Computed values

interstitial oxygen near the 4H-SiC(11-20)/SiO2 interface, 1.7 Å into the 4H-SiC from interface 2, bonded to 3 Si at charge +2, bonded to 1 C + 1 Si at charge -2 / TASK (remark: one site in one model; includes a wider rearrangement of the stack; the same calculation in HSE06 missed its lab check) / transition level above valence band of 4H-SiC (0/-2): 2.64 eV